DFT results

| Compound | Symmetry | Case | Theory | Remark | Result | measured |
|---|---|---|---|---|---|---|
| gas-phase fragmentation of precursor ion [SiCl(NH<sub>2</sub>)<sub>3</sub>]⁻ (a loose complex) to product ion [Si(NH<sub>2</sub>)<sub>3</sub>]⁻ by neutral loss of Cl | - | - | ωB97M-V//ωB97X-D3(BJ) | not checked against measurements; the ion is at best metastable | dissociation energy at 0 K 3.45 eV | - |
| SiGe (F-43m) with Al on 3.12% of the Si sites (7.3×10²⁰ cm⁻³) | - | ordered alloy, periodic array of neutral dopants, at the undoped r2SCAN lattice, no spin-orbit coupling | HSE06 on r2SCAN geometries | this method missed its lab check | calculated doped-minus-undoped band gap difference using the host-like band edges -0.074 eV | - |
| bare Mo(110) slab | - | MoCl5 adsorbed on a full inhibitor layer of butanethiol (bound by BuSH → C4H9S* + ½ H2; 5.9 per nm²), less one molecule per cell,, surface cell area 1.54 nm², p = 10 Pa | transition-state theory on r2SCAN+rVV10 | not checked against measurements; it binds more strongly between the inhibitors; the adsorbed precursor is ionized, so this holds only at about one per cell; with estimated vibrations | lg θ<sub>eq</sub> for molecular adsorption at 400 °C, with no reactions considered 0.0 | - |
| B2 NiAl | Pm-3m | - | DFT (r2SCAN) | not checked against measurements | electron-phonon coupling constant λ 0.269; transport e-ph coupling strength λ<sub>tr</sub> 0.314; logarithmic mean phonon energy, ω<sub>log</sub> 20.2 meV | - |
| bare p(2×2) buckled-dimer (100) surface of silicon modified by adding 13.5 fluorine atoms per square nanometer | - | recoil ejection of SiF3 from the surface, 4.865 eV of recoil energy imparted along the outward normal to the entire SiF<sub>3</sub> moiety, attached via 1 Si–Si bond with its Si lying 1.24 Å beneath the topmost atom, 1.18 nm² simulation cell, 0 K, single run | r2SCAN molecular dynamics | - | rise in potential energy 16.03 fs into the simulation 0.65 eV; rise in potential energy 35.89 fs into the simulation 1.61 eV; rise in potential energy 55.22 fs into the simulation 2.42 eV; rise in potential energy 84.64 fs into the simulation 3.39 eV; rise in potential energy 130.41 fs into the simulation 3.78 eV; rise in potential energy 195.79 fs into the simulation 3.73 eV | - |
| rock-salt AlN doped with 33.3 at.% Er (cation basis) | - | unstressed, disorder represented by a single Al<sub>32</sub>Er<sub>16</sub>N<sub>48</sub> quasirandom cell | DFT-LDA | the same calculation in HSE06 missed its lab check; 4f levels left out | calculated electronic band gap (counting any defect levels) 1.44 eV | - |
| theta-TaN | - | rhodium on the tantalum site (Rh<sub>Ta</sub>) | DFT (r2SCAN) | a doubtful electronic state; not checked against measurements | lowest principal value of the force dipole tensor (positive when it dilates the crystal) -0.6 eV; middle principal value of the elastic dipole tensor P<sub>ij</sub> (positive = expands the crystal) 1.9 eV; largest eigenvalue of the defect force-dipole tensor (positive when the defect expands the lattice) 1.9 eV | - |
| 3C-SiC | F-43m | interstitial Au, charge +1, no free-carrier scattering, 1e20 defects/cm³ | r2SCAN + T-matrix and Boltzmann transport | this method missed its lab check on dopants that give free carriers; the defect's scattering is probably a little low | phonon thermal conductivity at 300 K including only the defect's force-constant perturbation and not its mass 268 W/mK | - |
| orthorhombic Ru<sub>2</sub>Si<sub>3</sub> | - | - | RPBE//rev-vdW-DF2 | on a k-mesh that can miss the band edges | calculated electronic band gap 0.53 eV | band gap = 0.7 eV (low-temperature, thermal gap, approximate) |
| zinc blende AlP | - | zinc on the aluminum site (Zn<sub>Al</sub>) | hybrid DFT (HSE06) | - | nearest-neighbour distance d<sub>NN</sub> of Zn (neighbour: P), charge 0 2.36 Å; Δr(Zn) from the lattice site, q = 0 0.05 Å; nearest-neighbour distance d<sub>NN</sub> of Zn (neighbour: P), charge -1 2.38 Å; Δr(Zn) from the lattice site, q = -1 0.01 Å | - |
| Mo<sub>2</sub>N(001) slab (β phase, Mo/N termination) with Mo(NH)(CO)<sub>2</sub> adsorbed | - | - | rev-vdW-DF2 | - | longest C-O bond length in the adsorbate 1.27 Å; internal Mo-O bond length of the adsorbate 2.33 Å; internal Mo-N bond length of the adsorbate 2.06 Å; internal N-H bond length of the adsorbate 1.03 Å | - |
| Nb<sub>2</sub>N | P-31m | cobalt diffusing by the vacancy mechanism, substituting for Nb, as a complex with a vacant Nb site | optB86b-vdW on r2SCAN geometries | the same calculation in r2SCAN missed its lab check; a lower path may be missing | activation energy for diffusion with a frozen-in vacancy concentration 2.25 eV | - |